When GeB$_{4}$O$_{7}$ in Pmn2$_{1}$ is calculated with DFT-r2SCAN, the frequency of the most intense Raman mode is 202 1/cm, the area % of the strongest Raman peak is 25, the Raman efficiency (strongest line) is 66 ×10⁻⁹ per cm per sr, the total Raman scattering efficiency is 260 ×10⁻⁹ per cm per sr and the average electronic permittivity ε$_{el}$ is 3.52.
We ran DFT-r2SCAN on triclinic Bi2MgTiO6 in P1 and found that its frequency of the most intense Raman mode is 56 1/cm, its area % of the strongest Raman peak is 21, its Raman efficiency (strongest line) is 800 ×10⁻⁹ per cm per sr, its total Raman scattering efficiency is 3800 ×10⁻⁹ per cm per sr and its average electronic permittivity ε$_{el}$ is 4.96.
We ran r2SCAN+rVV10 and r2SCAN on AsSeS in P2$_{1}$ and found that its frequency of the most intense Raman mode is 240 1/cm, its area % of the strongest Raman peak is 22, its Raman efficiency (strongest line) is 8000 ×10⁻⁹ per cm per sr, its total Raman scattering efficiency is 36000 ×10⁻⁹ per cm per sr and its average electronic permittivity ε$_{el}$ is 6.71.
When Al$_{2}$Ge$_{2}$O$_{7}$ in C2/c is calculated with DFT-r2SCAN, the frequency of the most intense Raman mode is 399 1/cm, the area % of the strongest Raman peak is 17, the Raman efficiency (strongest line) is 38 ×10⁻⁹ per cm per sr, the total Raman scattering efficiency is 220 ×10⁻⁹ per cm per sr and the average electronic permittivity ε$_{el}$ is 2.96.
When C$_{2}$H$_{9}$Ag$_{2}$N$_{2}$S$_{3}$Sb in Pc is calculated with r2SCAN+rVV10 and r2SCAN, the frequency of the most intense Raman mode is 331 1/cm, the area % of the strongest Raman peak is 31, the Raman efficiency (strongest line) is 1300 ×10⁻⁹ per cm per sr, the total Raman scattering efficiency is 4200 ×10⁻⁹ per cm per sr and the average electronic permittivity ε$_{el}$ is 4.79.
When InSe$_{3}$ in P1 is calculated with r2SCAN+rVV10 and r2SCAN, the frequency of the most intense Raman mode is 228 1/cm, the area % of the strongest Raman peak is 15, the Raman efficiency (strongest line) is 12000 ×10⁻⁹ per cm per sr, the total Raman scattering efficiency is 84000 ×10⁻⁹ per cm per sr and the average electronic permittivity ε$_{el}$ is 8.09.
When Ta$_{2}$O$_{5}$ in Pmmn is calculated with DFT-r2SCAN, the frequency of the most intense Raman mode is 51 1/cm, the area % of the strongest Raman peak is 34, the Raman efficiency (strongest line) is 2600 ×10⁻⁹ per cm per sr, the total Raman scattering efficiency is 7600 ×10⁻⁹ per cm per sr and the average electronic permittivity ε$_{el}$ is 4.71. Experimentally, Ta2O5 (phase not stated) has an electronic permittivity of 4.84 (refractive index squared).
When MgHgTe2 in P-4m2 is calculated with r2SCAN+rVV10 and r2SCAN, the frequency of the most intense Raman mode is 126 1/cm, the area % of the strongest Raman peak is 62, the Raman efficiency (strongest line) is 1100 ×10⁻⁹ per cm per sr, the total Raman scattering efficiency is 1700 ×10⁻⁹ per cm per sr and the average electronic permittivity ε$_{el}$ is 7.91.
When SmNaCs$_{2}$Cl$_{6}$ in Fm$\bar{3}$m is calculated with r2SCAN+rVV10 and r2SCAN, the frequency of the most intense Raman mode is 117 1/cm, the area % of the strongest Raman peak is 80, the Raman efficiency (strongest line) is 120 ×10⁻⁹ per cm per sr, the total Raman scattering efficiency is 150 ×10⁻⁹ per cm per sr and the average electronic permittivity ε$_{el}$ is 2.69.
We ran DFT-r2SCAN on zinc-blende CdS in F-43m and found that its frequency of the most intense Raman mode is 228 1/cm, its area % of the strongest Raman peak is 100, its Raman efficiency (strongest line) is 180 ×10⁻⁹ per cm per sr, its total Raman scattering efficiency is 180 ×10⁻⁹ per cm per sr and its average electronic permittivity ε$_{el}$ is 5.50. In the lab, it shows an electronic permittivity of 5.27 (zincblende).
When SnP$_{2}$O$_{7}$ in P$\bar{1}$ is calculated with DFT-r2SCAN, the frequency of the most intense Raman mode is 309 1/cm, the area % of the strongest Raman peak is 22, the Raman efficiency (strongest line) is 49 ×10⁻⁹ per cm per sr, the total Raman scattering efficiency is 230 ×10⁻⁹ per cm per sr and the average electronic permittivity ε$_{el}$ is 2.59.
We ran r2SCAN+rVV10 and r2SCAN on InAlSnF6 in Cm and found that its frequency of the most intense Raman mode is 65 1/cm, its area % of the strongest Raman peak is 27, its Raman efficiency (strongest line) is 82 ×10⁻⁹ per cm per sr, its total Raman scattering efficiency is 300 ×10⁻⁹ per cm per sr and its average electronic permittivity ε$_{el}$ is 3.08.